Simulation summary

r²SCAN gives monoclinic La3Ag4Au2 (#12) an elastic tensor component C44 of 16.7 GPa, an elastic tensor component C55 of 18.7 GPa, an elastic tensor component C66 of 15.9 GPa, an elastic tensor component C15 of -13.4 GPa, an elastic tensor component C25 of -22.2 GPa and an elastic tensor component C35 of -14.0 GPa.